First-principles data

compound & case & functional & remark & energy of the heaped or upright form less the flat-lying form [eV] \\
\hline
2-atom Mo cluster on α-SiO2(101) (cristobalite) with a surface Cl density of 4.9 nm⁻² & without surface reaction & r2SCAN+rVV10 & this method missed its lab check; rests on an intact structure that is metastable against reacting with the surface & 0.06 \\
supported Au_4 cluster on bare TiN(111), Ti-terminated & without surface reaction & r2SCAN+rVV10 & this method missed its lab check; the program warned about an electronic state; the slab's magnetism may be an artefact & 1.55 \\
a 3-atom Sb cluster on Mo(110) & unreacted with the surface & PBEsol & the same calculation in r2SCAN+rVV10 missed its lab check & 2.92 \\
Ru cluster of 4 atoms on β-Si3N4(10-10) carrying 4.5 NH2/nm² and 4.5 NH/nm² & without surface reaction & rev-vdW-DF2 & the same calculation in r2SCAN+rVV10 missed its lab check; may include a change of the surface itself & -0.82 \\